Simulation summary

Within PET-OMat-S (machine-learned potential), PdCuSi3Ge in R3m (remark: doubtful: the cell and its end members may not have kept one structure) is found to have a formation energy referenced to the R$\bar{3}$m phases of PdCuSi$_{4}$ and PdCuGe$_{4}$ of 19.80 meV atom⁻¹.